r2SCAN+U run on orthorhombic perovskite NaCoF3 finished: F_vib including zero-point energy at 50 K = 45 meV/atom, F_vib including zero-point energy at 100 K = 43 meV/atom, F_vib including zero-point energy at 200 K = 30 meV/atom, F_vib including zero-point energy at 298 K = 8 meV/atom, F_vib including zero-point energy at 600 K = -100 meV/atom, F_vib including zero-point energy at 1000 K = -302 meV/atom
r²SCAN run on monoclinic BeSiAsP [Cc, monoclinic] finished: F_vib including zero-point energy at 50 K = 64 meV/atom, F_vib including zero-point energy at 100 K = 62 meV/atom, F_vib including zero-point energy at 200 K = 54 meV/atom, F_vib including zero-point energy at 298 K = 38 meV/atom, F_vib including zero-point energy at 600 K = -49 meV/atom, F_vib including zero-point energy at 1000 K = -219 meV/atom
r²SCAN run on monoclinic TaAs2 [C2/m, monoclinic] finished: F_vib including zero-point energy at 50 K = 33 meV/atom, F_vib including zero-point energy at 100 K = 31 meV/atom, F_vib including zero-point energy at 200 K = 15 meV/atom, F_vib including zero-point energy at 298 K = -12 meV/atom, F_vib including zero-point energy at 600 K = -136 meV/atom, F_vib including zero-point energy at 1000 K = -361 meV/atom
r²SCAN run on tetragonal CaRh2Ge2 [I4/mmm, tetragonal] finished: F_vib including zero-point energy at 50 K = 33 meV/atom, F_vib including zero-point energy at 100 K = 30 meV/atom, F_vib including zero-point energy at 200 K = 13 meV/atom, F_vib including zero-point energy at 298 K = -15 meV/atom, F_vib including zero-point energy at 600 K = -143 meV/atom, F_vib including zero-point energy at 1000 K = -371 meV/atom
r2SCAN+rVV10 run on Sr3SnSe4 [Pmm2] finished: F_vib including zero-point energy at 50 K = 20 meV/atom, F_vib including zero-point energy at 100 K = 14 meV/atom, F_vib including zero-point energy at 200 K = -13 meV/atom, F_vib including zero-point energy at 298 K = -52 meV/atom, F_vib including zero-point energy at 600 K = -214 meV/atom, F_vib including zero-point energy at 1000 K = -490 meV/atom
r2SCAN+rVV10 run on rhombohedral KYS2 [R-3m, rhombohedral] finished: F_vib including zero-point energy at 50 K = 33 meV/atom, F_vib including zero-point energy at 100 K = 30 meV/atom, F_vib including zero-point energy at 200 K = 13 meV/atom, F_vib including zero-point energy at 298 K = -14 meV/atom, F_vib including zero-point energy at 600 K = -141 meV/atom, F_vib including zero-point energy at 1000 K = -368 meV/atom
r2SCAN+rVV10 run on BaAgAuGeS4 [C2] finished: F_vib including zero-point energy at 50 K = 31 meV/atom, F_vib including zero-point energy at 100 K = 25 meV/atom, F_vib including zero-point energy at 200 K = 2 meV/atom, F_vib including zero-point energy at 298 K = -32 meV/atom, F_vib including zero-point energy at 600 K = -177 meV/atom, F_vib including zero-point energy at 1000 K = -429 meV/atom
r²SCAN run on tetragonal Sn3O4 [P42/mbc, tetragonal] finished: F_vib including zero-point energy at 50 K = 55 meV/atom, F_vib including zero-point energy at 100 K = 52 meV/atom, F_vib including zero-point energy at 200 K = 39 meV/atom, F_vib including zero-point energy at 298 K = 18 meV/atom, F_vib including zero-point energy at 600 K = -85 meV/atom, F_vib including zero-point energy at 1000 K = -279 meV/atom
r²SCAN run on Na3B20 [Cmmm] finished: F_vib including zero-point energy at 50 K = 113 meV/atom, F_vib including zero-point energy at 100 K = 113 meV/atom, F_vib including zero-point energy at 200 K = 109 meV/atom, F_vib including zero-point energy at 298 K = 101 meV/atom, F_vib including zero-point energy at 600 K = 49 meV/atom, F_vib including zero-point energy at 1000 K = -69 meV/atom
r²SCAN run on SrTaO2N [Cc] finished: F_vib including zero-point energy at 50 K = 60 meV/atom, F_vib including zero-point energy at 100 K = 58 meV/atom, F_vib including zero-point energy at 200 K = 46 meV/atom, F_vib including zero-point energy at 298 K = 26 meV/atom, F_vib including zero-point energy at 600 K = -72 meV/atom, F_vib including zero-point energy at 1000 K = -258 meV/atom
r2SCAN+U run on tetragonal CrGeVO6 [P42nm, tetragonal] finished: F_vib including zero-point energy at 50 K = 78 meV/atom, F_vib including zero-point energy at 100 K = 78 meV/atom, F_vib including zero-point energy at 200 K = 72 meV/atom, F_vib including zero-point energy at 298 K = 61 meV/atom, F_vib including zero-point energy at 600 K = -9 meV/atom, F_vib including zero-point energy at 1000 K = -155 meV/atom
r²SCAN run on tetragonal CuAlSiSe4 [I-4, tetragonal] finished: F_vib including zero-point energy at 50 K = 37 meV/atom, F_vib including zero-point energy at 100 K = 32 meV/atom, F_vib including zero-point energy at 200 K = 14 meV/atom, F_vib including zero-point energy at 298 K = -15 meV/atom, F_vib including zero-point energy at 600 K = -145 meV/atom, F_vib including zero-point energy at 1000 K = -376 meV/atom
r²SCAN run on Fe2P [P-62m] finished: F_vib including zero-point energy at 50 K = 47 meV/atom, F_vib including zero-point energy at 100 K = 45 meV/atom, F_vib including zero-point energy at 200 K = 34 meV/atom, F_vib including zero-point energy at 298 K = 14 meV/atom, F_vib including zero-point energy at 600 K = -88 meV/atom, F_vib including zero-point energy at 1000 K = -282 meV/atom
r²SCAN run on monoclinic CoV2S4 [C2/m, monoclinic] finished: F_vib including zero-point energy at 50 K = 44 meV/atom, F_vib including zero-point energy at 100 K = 42 meV/atom, F_vib including zero-point energy at 200 K = 31 meV/atom, F_vib including zero-point energy at 298 K = 9 meV/atom, F_vib including zero-point energy at 600 K = -97 meV/atom, F_vib including zero-point energy at 1000 K = -296 meV/atom
r²SCAN run on monoclinic Ca3HfZr2N6 [C2/m, monoclinic] finished: F_vib including zero-point energy at 50 K = 62 meV/atom, F_vib including zero-point energy at 100 K = 61 meV/atom, F_vib including zero-point energy at 200 K = 53 meV/atom, F_vib including zero-point energy at 298 K = 37 meV/atom, F_vib including zero-point energy at 600 K = -49 meV/atom, F_vib including zero-point energy at 1000 K = -219 meV/atom
r²SCAN run on ZnAl2Se4 [I-4] finished: F_vib including zero-point energy at 50 K = 36 meV/atom, F_vib including zero-point energy at 100 K = 32 meV/atom, F_vib including zero-point energy at 200 K = 14 meV/atom, F_vib including zero-point energy at 298 K = -15 meV/atom, F_vib including zero-point energy at 600 K = -144 meV/atom, F_vib including zero-point energy at 1000 K = -374 meV/atom